First-principles data

* free-standing graphene sheet with one N atom on it and a V6 pore (one missing hexagon) whose 6 edge atoms are replaced by O: RPBE-D3(0) on r²SCAN+rVV10 geometries (remark: barely checked against measurements; bonds of the sheet break open; new bonds form within the sheet) energy relative to ½ N2 (at its deepest site) 1.94 eV, energy relative to an adatom on the pristine sheet (at its deepest site) -2.44 eV